compound & symmetry & method & result \\
\hline
NaErTi2O6 & Pmn21 & r2SCANh & ΔHf -3.4 eV per atom \\
Pt₂NiNdSi & P4mm & r²SCAN & ΔHf -1.0 eV per atom \\
Y₂Sr₂O₅(010) surface & Cmce & r²SCAN & surface formation energy 1.1 J/m2 \\
Bi₃AsTe₆ & R3m & r²SCAN & elastic shear modulus 14 GPa; Young's modulus (Y) 34 GPa \\